Calculated properties

| formula | space group | system | theory | remark | surface formation energy [J/m2] |
|---|---|---|---|---|---|
| Pd2Pt | P-3m1, No. 164 | (01-11) surface plane | r2SCAN+rVV10 | - | 1.99 |
| BaTiSi2O7 | P4bm | (100) surface | DFT-r2SCAN | - | 0.99 |
| Ca16Si14BAsN32 | P2, No. 3 | (102) surface plane | DFT-r2SCAN | - | 1.54 |
| Li2Cd3GeTe4S2 | P1, No. 1 | (101) surface plane | DFT-r2SCAN | - | 0.30 |
| Cu2SiTe3 | Cmc2_1, No. 36 | (010) surface plane | DFT-r2SCAN | - | 0.28 |
| Mg4B6O12Te | I-43m, No. 217 | (321) surface plane | DFT-r2SCAN | may be polar | 1.17 |
| Cs2TiSnMo2O8(AsO4)2 | P-1, No. 2 | (001) surface plane | DFT-r2SCAN | - | 0.22 |
| Zr4CN3 | Pm-3m, No. 221 | (100) surface plane | DFT-r2SCAN | - | 1.58 |